With HSE06, we obtain for a (11-20) slab of Ca2SF2 (film thickness ~10 Å, plane indexed on the ordered lattice, Pb replacing the outermost Ca atoms) an EA of 2.33 eV. Calculations on the (11-20) surface plane of In5NP3As (R3m) (8.1 Å thin film) with TM yield an EA of 4.34 eV. Calculations on a 2D slab of Pt3TeSe5 (R3) (1L) with HSE06+D3(BJ) (remark: doubtful) yield an EA of 4.31 eV. Calculations on the (001) surface plane of BaTeS3 (Pnma) (22.0 Å thin film) with HISS yield an EA of 2.48 eV. Calculations on the (010) surface plane of TaO2 (tantalum dioxide) (P21/c) (4.8 Å thin film) with r2SCAN yield an EA of 4.22 eV. With PBEsol+D3, we obtain for a sheet of InSbSeTe2 (remark: doubtful) an EA of 4.74 eV. Calculations on a 2D slab of Sn3S4Se2 (R3) (1L) with HSE06+D3 (remark: doubtful) yield an EA of 4.84 eV. Calculations on the (010) surface plane of ordered Cd0.6Zn0.4S0.6Te0.4 (Cm) (4.2 Å thin film) with HSE06 yield an EA of 3.15 eV. With LDA, we obtain for neutral V(Br) in a sheet of ZrSHBr (simulation box of 48 atoms) (remark: doubtful) an EA of 5.91 eV. Calculations on the (010) surface of Y2ScIn3Se6 (C2/m) (18.0 Å film) with r2SCAN yield an EA of 2.97 eV. Calculations on the (010) surface plane of Pb3SeTe2 (Pmmn) (12.7 Å thin film) with PBEsol yield an EA of 3.65 eV. Calculations on the (11-20) surface of SnGe4Se4Te (R3m) (4.0 Å film) with HSE06 yield an EA of 3.73 eV. With r2SCAN, we obtain for a (10-10) slab of MgCd3Zn2S6 (film thickness ca. 12 Å, Miller–Bravais indices {11-20} in the underlying hexagonal lattice) an EA of 3.79 eV. Calculations on the (100) surface plane of TaIrO4 (C2/m) (11.9 Å thin film) with r2SCAN yield an EA of 5.37 eV. Calculations on the (11-20) surface plane of MgCN2 (magnesium cyanamide) (R-3m) (9.8 Å thin film) with HSE06 yield an EA of 1.47 eV. Calculations on the (100) surface plane of CsTl2NbTe4 (I-42m) (12.3 Å thin film) with HSE06 yield an EA of 3.73 eV. With r2SCAN, we obtain for the (0001) surface plane of YF3 (yttrium fluoride) (P-3c1) (6.9 Å thin film) an EA of 1.19 eV. With HSE12, we obtain for the (10-10) surface of AgF (P63/mmc) (13.2 Å film) (remark: doubtful) an EA of 4.96 eV. Calculations on the (100) surface plane of BeAg2SnS4 (I-42m) (7.9 Å thin film) with PBEsol yield an EA of 4.44 eV. With HSEsol, we obtain for the (001) surface of RbInPo (Cmcm) (8.3 Å film) (remark: doubtful: this k-mesh is coarse for a metal) an EA of 2.81 eV. Calculations on the (110) surface plane of Pb2CdSnTe4 (P4mm) (6.3 Å thin film) with LDA yield an EA of 4.42 eV. With SCAN+rVV10, we obtain for the (100) surface plane of ordered PbSe0.5Te0.5 (I41/amd) (15.7 Å thin film) an EA of 3.90 eV. Calculations on a (001) slab of Ba2CuP2O8 (around 13 angstroms thick, outermost oxygen swapped out for selenium) with HISS yield an EA of 6.25 eV. Calculations on a (010) slab of Mg5CdS6 (film thickness ~11 Å, {110}-oriented with respect to the parent cubic axes, Se in place of the outermost S) with PBEsol yield an EA of 3.75 eV.